Computed values

scalar-relativistic CCSD(T) gives a two-atom system of uncharged Ca and Tc in free space (lowest state found, head-on (180° c.m. scattering), c.m. energies) (remark: not checked against measurements; less sure, as one determinant describes the pair poorly) a distance of closest approach at 1 eV of 2.001 Å and a distance of closest approach at 3 eV of 1.785 Å.
scalar-relativistic ωB97M-V gives a two-atom system of uncharged W and Au in free space (lowest state found, head-on (180° c.m. scattering), c.m. energies) (remark: not checked against measurements; lacks spin-orbit coupling, which matters here) a distance of closest approach at 1 eV of 2.005 Å, a distance of closest approach at 3 eV of 1.911 Å, a distance of closest approach at 10 eV of 1.731 Å, a distance of closest approach at 30 eV of 1.507 Å, a distance of closest approach at 100 eV of 1.242 Å and a distance of closest approach at 300 eV of 1.008 Å.